compound  symmetry  case  theory  remark  defect formation enthalpy ΔHf [eV]
Sn2SiGe3  I-4m2  neutral Ge-on-Sn antisite, 30-atom cell, from the pure elements  DFT-HSE06  doubtful: it includes the strain energy of another functional's geometry  -0.1
SnSi3C  Cm  neutral V_Sn (4-fold site), 30-site supercell, all Δμ = 0 relative to the elemental phases  DFT (LDA)  -  -0.5
SnGeIn4Se8  R3m  neutral Ge_Se (next to 3 In and 1 Sn), 28-site supercell, all Δμ = 0 relative to the elemental phases  PET-MAD-S 1.6 (machine-learned potential)  -  1.4
Zn6S2SeTe3  Cm  neutral S_i, 36-site supercell, all Δμ = 0 relative to the elemental phases  DFT-PBEsol  -  0.7